| crystal | case | functional | remark | ¹¹⁵In nuclear quadrupole coupling constant (C_Q) [MHz] |
|---|---|---|---|---|
| amorphous InGaZnO₄ | In atom (bonded to 6 O; 3.39 Å from the defect) at an O vacancy (charge +2; the missing O was bonded to 2 In, 1 Ga and 1 Zn; nearest metals Ga at 2.1 Å, In at 2.4 Å, Zn at 2.6 Å, In at 2.8 Å and Zn at 3.2 Å) | LAK on r²SCAN geometries | such values missed their lab check, which had only other elements; a learned potential made the glass; includes a lasting rearrangement of the glass | 231 |